r2SCAN+rVV10 predicts that a C atom (bonded to 3 H and C; one of 3 alike) of intact adsorbed AlEt3 on pristine (101) facet of anatase TiO$_2$ (adsorption density 0.86 nm⁻²) (remark: at best metastable, as a reacted form is lower) has a shortest bond length C-H of 1.09 Å, a longest bond length C-H of 1.10 Å, a bond length C-C of 1.54 Å and a height above the adsorbate-free surface's top heavy atom of 2.1 Å.
r2SCAN+rVV10 gives a C atom (bonded to 3 H and N; one of 8 alike) of intact adsorbed Hf(NMe2)4 on AlN(10-10), with one F on each top Al and one H on each top N (adsorption density 1.08 nm⁻²) a shortest bond length C-H of 1.09 Å, a longest bond length C-H of 1.10 Å, a bond length C-N of 1.46 Å and a height above the adsorbate-free surface's top heavy atom of 4.1 Å.
r2SCAN+rVV10 gives a C atom (in a molecule with no bond to the surface; bonded to 2 H and 2 C) of intact adsorbed (2,4-dimethylpentadienyl)(ethylcyclopentadienyl)ruthenium on hydroxyl-covered (0001) face of alpha-Al$_2$O$_3$ bearing 15.3 bridged OH groups per square nanometre (adsorption density 0.73 nm⁻²) a shortest bond length C-H of 1.09 Å, a longest bond length C-H of 1.10 Å, a shortest bond length C-C of 1.50 Å, a longest bond length C-C of 1.53 Å and a height above the adsorbate-free surface's top heavy atom of 4.4 Å.
r2SCAN+rVV10 gives a C atom (bonded to 3 H and Ga; C-Ga 2.00 Å; one of 2 alike) of intact adsorbed GaMe3 on β-Si$_3$N$_4$(10$\bar{1}$0) surface with 4.5 NH$_2$ and 4.5 NH groups per nm² (adsorption density 0.76 nm⁻²) a shortest bond length C-H of 1.09 Å, a longest bond length C-H of 1.10 Å and a height above the adsorbate-free surface's top heavy atom of 1.0 Å.